First-principles data

With rev-vdW-DF2, we obtain for RuCl2(CO)3 adsorbed on Ru/Si-terminated CsCl-type RuSi(110) precovered with 6.2 CH3 per nm² (0.97 nm² of surface per periodic cell) (remark: the surface itself rearranges; the layer rearranges into a higher form than its reference, and a lower one may exist; an adsorbed state may be short-lived) a maximum C–O bond distance in the adsorbate of 1.19 Å and a maximum Ru–Cl bond distance in the adsorbate of 2.45 Å.